Simulation summary

Crystal  Space group  Case  Method  Remark  Result
bare TiN(100)  -  C atom (in C2H5Zn; bonded to 3 H and C) of the adsorbed product of the step ZnEt2 → ZnEt* + Et*, coverage 0.86 per nm²  r2SCAN+rVV10  the product may have lower forms  shortest C–H bond length 1.09 Å; maximum bond distance r_max(C–H) 1.11 Å; C-C bond distance 1.53 Å; vertical distance above the highest heavy atom of the adsorbate-free surface 3.0 Å
unsupported 12-cation-layer Hf0.5Zr0.5O2 (110) slab cleaved from the tetragonal P42/nmc phase  -  indexed on a 3.6 × 3.6 × 5.2 Å cell, Hf and Zr in alternate planes, bare  r2SCAN+rVV10  not checked against measurements; it may have no barrier to the lower form; only metastable  avg. bond length of surface O (CN = 2) 2.03 Å; average Bader charge of 2-fold coordinated surface O -1.27 e; avg. bond length of surface O (CN = 3) 2.07 Å; average Bader charge of 3-fold coordinated surface O -1.30 e; avg. bond length of surface O (CN = 4) 2.24 Å; average Bader charge of 4-fold coordinated surface O -1.36 e
copper (Cu)  #225  interstitial C paired with Ni substituting for Cu, 108-site supercell  RPBE on rescaled r2SCAN geometries  not checked against measurements  binding energy of the lowest-energy configuration found (positive = attractive) 0.489 eV
splitting of surface-bound CH3OH into surface-bound CH3O and H on the ruthenium (10-15) surface already carrying 1.8 cyclopentadienyl ligands per square nanometer  -  1.69 nm² cell  rev-vdW-DF2  this method missed its lab check on clean surfaces' barriers; any barrier to entering the layer is left out  ETS − E(gas-phase reactant) -0.25 eV
amorphous Ga2O3  -  O atom (bonded to 3 Ga; 3.46 Å from the defect) at an O vacancy (charge +2; the missing O was bonded to 4 Ga; nearest metals Ga at 2.1 Å, Ga at 2.2 Å, Ga at 2.3 Å, Ga at 2.5 Å and Ga at 3.4 Å)  DFT-r2SCAN  such values missed their lab check; a learned potential made the glass  C_Q(¹⁷O) 5.93 MHz; ηQ 0.24
GaN(0001) covered by 3/4 ML OH + 1/4 ML H2O at Ga atop sites  -  band of the O-H stretch of OH bonded to Ga (2 modes per cell), 1.0 nm² cell  DFT-PBEsol  not checked against measurements; the slab has an unscreened polarization field; another conformer than in r2SCAN+rVV10  infrared intensity per cell for polarization perpendicular to the surface 13 km/mol
fcc nickel  -  V_Ni-Au_Ni associate, in the lowest form on its migration path  DFT-PBEsol  -  local moment of the impurity atom 0.0 μ_B; defect-induced change in total magnetic moment -1.4 μ_B
hafnon (hafnium(IV) silicate)  -  N_O-F_O associate, charge 0, atom: F with 1 Si at 1.72 Å and 2 Hf at 2.20 to 2.60 Å, part of the defect  HSE06 ΔSCF on r2SCAN geometries  such values missed their lab check, which had only other elements  F 1s core-level binding energy shift relative to substitutional F on the O site in charge state +1 -0.96 eV
1L-Ga2Te3 (α-In2Se3 type)  -  in a form with sixfold metals and the middle anion centred (AbCaB), on the polar form's lattice  DFT (LDA)  not checked against measurements; rough, as the gap is nearly or fully closed; the gap closes away from the polar form, so it's sensitive to the k-mesh; the polar form is unstable  relative energy (polar phase set to zero) 217.28 meV per 5-atom cell
Rh atom inserted into amorphous Ga2O3  -  charge -1, Fermi level at mid-gap, mean over cells' lowest sites  r2SCAN+rVV10 on r2SCAN geometries  not checked against measurements; a learned potential made the glass; charge or spin leaves the guest in some cells  dissolution energy relative to bulk Rh 3.18 eV; dissolution energy with respect to a free Rh atom -2.61 eV
cassiterite (tin(IV) oxide)  -  interstitial N diffusion, path: the lowest for long-range travel along one line, charge +1  DFT-HSE06  a change of spin could lower the barrier; a rival form or path lies close; the supercell may bias an open shell's anisotropy; not checked against measurements  lowest principal component of the activation elastic dipole tensor, transition state minus the orientation average of the ground state (positive if the crystal expands) -8.7 eV; intermediate principal value of the saddle-point elastic dipole tensor relative to the orientation-averaged ground state (positive = expansive) -7.6 eV; ΔP_max, largest principal elastic dipole of the transition state after subtracting the orientation-averaged ground-state dipole (positive for dilatation of the crystal) 1.4 eV
CH3C* → CH3* + C* on θ-CuAl2(101) (Al/Cu termination)  -  -  RPBE//rev-vdW-DF2  -  activation energy (Ea) relative to the adsorbed reactant state 1.74 eV
Ni3Si  Pm-3m  dissolved In, rich limits set by the pure elements or spontaneous vacancies, ignoring other compounds  RPBE on r2SCAN geometries  not checked against measurements; a lower, disordered structure isn't counted; this route is in doubt  activation energy for interstitial diffusion at equilibrium under Ni-rich conditions, referenced to the most stable site 6.18 eV; activation energy for interstitial diffusion at equilibrium under Si-rich conditions, referenced to the most stable site 5.09 eV
loss of cyclo[CCH2CH2CHCHCH2CH2CH] from adsorbed Rh(cyclo[CCH2CH2CHCHCH2CH2CH]), leaving adsorbed Rh and adsorbed cyclo[CCH2CH2CHCHCH2CH2CH], on rhodium(211) covered beforehand with 15.0 O per nm²  -  1.07 nm² cell  rev-vdW-DF2  this method missed its lab check on clean surfaces' barriers; the surface itself rearranges; the search may have missed a lower arrangement of the layer; a lower path may have been missed; only an estimate, as no saddle converged  activation energy (Ea) relative to the adsorbed reactant state 1.54 eV
m-HfO2(-111) chlorinated to 9.2 Cl per nm²  -  ligand transfer Cl* + H(Me2amd) → Me2amd* + HCl (Me2amd = N,N'-dimethylacetamidinate), which hands Me2amd to a top Hf atom (originally bonded to 4 O and 3 Cl), 1.31 nm² cell  r2SCAN+rVV10  not checked against measurements; a far lower form of the product probably exists; a surface atom is also pulled from its site; includes the strain of a crowded layer; the product has a lower form  energy change of reaction, separated reactants to products after desorption 1.55 eV
SiHCl3* → SiHCl2* + Cl* on NiSi2(111), Si-terminated, 7.8 CO nm⁻² precoverage  -  1.15 nm² cell  RPBE//rev-vdW-DF2  the layer has a lower arrangement that the search missed; the surface itself rearranges; counts from the reactant's rearranged layer; the top may be too high, as its layer is in a higher form than the reactant's; the layer is metastable; the barrier may be too low, as DFT didn't follow the whole path  ETS − E(gas-phase reactant) 1.20 eV
m-zirconium oxide  -  Ir_Zr defect, charge +3, spin 2, about C1 symmetry, nucleus: O with 3 Zr at 2.17 to 2.24 Å, 2.92 Å from the atom with the most spin  DFT-HSE06  -  ¹⁷O A_iso -11.7 MHz; anisotropic part b of the ¹⁷O hyperfine interaction (A∥ = a_iso + 2b) -30.7 MHz; ¹⁷O NQCC -13.3 MHz; quadrupolar asymmetry parameter ηQ 0.04; net spin within the atom's Voronoi cell 0.803 electrons; s-orbital spin population in the atom's PAW sphere 0.012 electrons
product complex of the gas-phase ligand exchange Zr(N(CH3)2)4 + AlCl3 → Zr(N(CH3)2)3Cl + Al(N(CH3)2)Cl2  -  singlet  ωB97X-D3(BJ)  -  ΔS with respect to the free reactants at 298 K and 1 bar -225.8 J/(mol K); N···Al separation in the additional bonding contact between the reactants 1.89 Å; Mayer bond order for the additional inter-reactant N-Al bond 0.71; Hirshfeld partial charge summed over the first reactant's atoms 0.33 e
Al(C2H5)2(MeCp) adsorbed on Al-terminated D023-ZrAl3(110)  -  -  r2SCAN+rVV10//rev-vdW-DF2  the same calculation in rev-vdW-DF2 missed its lab check; some starts fell apart, so it may be short-lived  adsorption energy, with more negative values meaning stronger binding -1.22 eV; E_f [reference phases: Al(s), CH4(g), H2(g)] 9.02 eV
gas-phase reaction BBr3 + (CH3)2NNH2 → BBr2NHN(CH3)2 + HBr  -  -  transition-state theory with Eckart tunneling on ωB97M-V//ωB97X-D3(BJ)  this method missed its lab check on rates; overstated, as the saddle lies below the reactants  log10 of the reaction efficiency k/k_coll at 100 °C in the high-pressure limit -4.6; log10 of the reaction efficiency k/k_coll at 200 °C in the high-pressure limit -5.0; log10 of the reaction efficiency k/k_coll at 300 °C in the high-pressure limit -5.2; log10 of the reaction efficiency k/k_coll at 400 °C in the high-pressure limit -5.3
W on an Al site at the Σ3 (112)[1-10] symmetric tilt grain boundary of L1_2-ordered Al3Sc  -  one solute atom per 1.64 nm²  DFT-r2SCAN  not checked against measurements; the solute relaxes over 1 Å off that site  segregation energy at the most stable site, relative to a substitutional site in bulk Al3Sc (negative = favorable segregation) -0.69 eV
bare β-Si3N4(10-10)  -  N atom (bonded to 2 C and Hf, and to Si of the surface; one of 2 alike) of intact adsorbed Hf(NMe2)4, coverage 0.76 per nm²  HSE06 ΔSCF on r2SCAN+rVV10 geometries  its lab check passed, but had no case like this; at best metastable, as a reacted form is lower; a bond of the surface opens  BE(N 1s) relative to E_vac of the surface prior to adsorption (single-line experimental calibration) 406.15 eV; binding energy offset of the nitrogen 1s photoemission peak from the substrate's own peak 2.57 eV
MgZn3Se4  #215  Sn_Zn defect, an ordered alloy  DFT-HSE06  -  most positive stable charge 2 e; lowest stable defect charge state 0.00 e
bare Ir(111) surface  -  ordered monolayer of the phosphonic acid C10H6F17O3P (R-PO(OH)2 → RPO3H* + ½ H2, R = 1H,1H,2H,2H-perfluorodecyl), 2.62 molecules per nm², 1 per cell  r2SCAN+rVV10 on rev-vdW-DF2 geometries  this kind of calculation missed its lab check; such changes were mostly too negative  work function shift ΔΦ on coating -1.32 eV